DFT results

With rev-vdW-DF2//r2SCAN+rVV10, we obtain for the etch step (*Ge)2GeF2 → the surface without it + GeF2(g) (GeF2 leaving; once the site has reacted with 1 HF) on H-terminated Ge(111) (one H per surface Ge atom) (1.25 nm² surface cell) (remark: r2SCAN+rVV10 missed its lab check on barriers; the products lie above the transition state; the saddle covers only part of the step; the saddle may be that of another motion) an activation barrier of 0.91 eV and an overall energy barrier (largest increase from any state to a subsequent one, including desorption) of 1.44 eV.